DFT results

r2SCAN+D4 predicts that bismuth tribromide (space group R-3) has a density ρ of 5.17 g/cm3 and a formation energy ΔE$_{cp}$ relative to the most competing phases of -320 meV per atom. In the lab, BiBr3 (P21/c) shows a density of 5720 kg/m³ (298 K). PBEsol with the coupling to phonons gives molybdenum monoarsenide (space group P-6m2) an electronic specific heat coefficient γ of 2.63 mJ/(mol K²). HSE06 gives Rb2Cu2ZrS4 (space group C2/m) a calculated direct band gap of 0.91 eV, a density ρ of 4.31 g/cm3 and a formation energy ΔE$_{cp}$ relative to the most competing phases of 20 meV per atom. HSE06 gives chalcopyrite manganese silicon diphosphide a calculated bandgap of 2.17 eV.